## LiMg14Ni4TcO20 [P21/m], (001) surface, on: cation
r2SCAN+U results
ΔE_ads(CO) at a metal/metalloid cation site: -1.59 eV
ΔE_ads(H2O) at a metal/metalloid cation site: -0.68 eV
E_ads(CO) − E_ads(H2O) on a metal or metalloid ion: -0.91 eV